Calculated properties

| Compound | System | Theory | Vertical displacement of SiF at 8.8 fs [Å] | Vertical displacement of SiF at 19.3 fs [Å] | Vertical displacement of SiF at 31.3 fs [Å] | Vertical displacement of SiF at 44.8 fs [Å] | Vertical displacement of SiF at 61.3 fs [Å] | Vertical displacement of SiF at 80.8 fs [Å] |
|---|---|---|---|---|---|---|---|---|
| H-terminated Si(100)-(2×1) (initially one H per dimer atom) with 0.8 H atoms per nm² replaced by F | recoil ejection of SiF from the surface, single 8.685 eV recoil event, entire SiF fragment knocked perpendicularly away from the surface, initially held by 3 Si–Si bonds with its Si atom 1.51 Å lower than the highest atom, lateral cell area 1.18 nm², 0 K | r²SCAN molecular dynamics | 0.51 | 1.06 | 1.56 | 2.02 | 2.52 | 3.02 |